Crystal  Case  Functional  Remark  Infrared intensity (per cell, summed over both in-plane directions) [km/mol]
Q³ α-cristobalite SiO2(101) surface (4.9 SiOH nm⁻²)  band of the antisymmetric N-C stretch of CH3 bonded to N (mixed with the rock of CH3 bonded to N; 2 modes per cell) at the reacting site after the step O-SiMe3* + Sn(NMe2)4 → O-Sn(NMe2)3* + SiMe3(NMe2) (earlier: SiMe3(NMe2) binds at O-H and loses NMe2 as HNMe2), A_cell = 1.6 nm²  PBEsol  not checked against measurements; the product may have lower forms; rough, from few k-points  68